Computed values

tetragonal IrMn3P in P-4m2, no. 115 by PBEsol -> total magnetic moment per atom 0.0 μB/atom
tetragonal CuNaClI in P4/mmm, no. 123 by PBE -> DOS within ~0.2 eV of E_F 0.082 states/eV per atom
Mg3ZnTe4 in Cmmm, -1.5% uniaxial strain along [001] by PBEsol -> ΔE vs. the undeformed cell 1.396 meV per atom, uniaxial stress σ (positive in tension) -1.167 GPa
AuAlS2 in P-3m1 by r2SCAN -> volume 18 Å3/atom
TaGaAs in C2 by PBE -> DOS within ~0.2 eV of E_F 0.426 states/eV per atom
AuPdCo2Ge4 in Pm by PBE -> DOS within ~0.2 eV of E_F 0.444 states/eV per atom
hexagonal Ga2SbCl in P-6m2, no. 187 by rev-vdW-DF2 -> calculated density 4.306 g/cc, mean NN distance 2.620 Å, lattice constant a 3.662 Å, unit-cell parameter c 19.70 Å, mean Sb-site bond distance (CN = 3) 2.744 Å
monoclinic NaBaSi4 in P2/m, no. 10 by PET-OMAD-S (machine-learned potential) (remark: without LO-TO splitting) -> highest-frequency Γ mode without LO–TO splitting 455 cm^-1